Computed values

## Ge<sub>4</sub>SeS<sub>3</sub> (P-1, triclinic), Mo<sub>Ge</sub>, ordered alloy, Wyckoff position 2i, coordinated by 3 S at an average distance of 2.44 Å
DD-RSH-CAM results
d<sub>NN</sub>(Mo–S) at q = +1: 2.42 Å
distance of the Mo atom from the lattice site, charge +1: 0.76 Å
d<sub>NN</sub>(Mo–S) at q = 0: 2.44 Å
distance of the Mo atom from the lattice site, charge 0: 0.83 Å
d<sub>NN</sub>(Mo–S) at q = -1: 2.44 Å
distance of the Mo atom from the lattice site, charge -1: 0.89 Å